Computed values

compound & system & functional & remark & formation energy at the most stable site (charge +1) [eV] & formation energy at the most stable site (charge -1, counting only the hydride at -1) [eV] \\
\hline
interstitial H in amorphous InGaZnO4 (cooled at 270 K/ps) & 168-atom sample no. 4, Fermi level at the conduction band minimum, against ½H2 & DD-PBE0 & a learned potential made the glass; not checked against measurements & -0.83 & -0.16 \\